IrNiCuAlGa₂ (space group I4mm) | SevenNet-0 (machine-learned potential) (remark: doubtful: it relaxed to a cell whose proportions differ from the given one's by over 8%) | formation energy -0.39 eV/atom
Cs2GeCl4Br2 (space group I4/mmm) | SCAN | formation energy -1.57 eV/atom